Q: What does HSE06 give for Cs<sub>2</sub>Rb<sub>6</sub>Te<sub>3</sub>Se (Fmm2, no. 42)?
A: The calculated band gap is 2.53 eV.

Task: estimate the optB88-vdW result for Hf2Ta2CN3 (P3m1).
Answer: average DOS within approximately ±0.2 eV of the Fermi level 0.385 states/eV per atom

Task: estimate the HSE06 result for Al<sub>4</sub>SbPBi<sub>2</sub> (I-4, no. 82).
Answer: calculated minimum direct band gap 1.219 eV and hole conductivity effective mass (directional harmonic mean) 0.203 mₑ

Task: estimate the SevenNet-l3i5+D3(BJ) (machine-learned potential) result for Al2Ti4O11 (P-1).
Answer: Voigt–Reuss–Hill shear modulus 16.11 GPa, E<sub>VRH</sub> 38.78 GPa and ν<sub>H</sub> 0.204